{"formula": "Sn4Zn4Te3Se5", "sg": "Cmm2", "xc": "r2SCAN+rVV10", "DOS within ~0.4 eV of EF [states/eV per atom]": 0.109}